Calculations on the reaction Al(N(CH3)2)(acac)* → Al(N(CH3)2)* + acac* on Al/Cu-terminated θ-CuAl2(101) (acac: acetylacetonate) with rev-vdW-DF2 (remark: DFT didn't follow the whole path) yield a TS Al···O distance (bond cleavage) of 2.64 angstrom, a magnitude of the TS imaginary frequency with the slab atoms held fixed of 35 1/cm, a net QTAIM charge on the adsorbate in the transition state of -1.17 e and an E_ZPE(TS) − E_ZPE(IS) of -0.02 eV.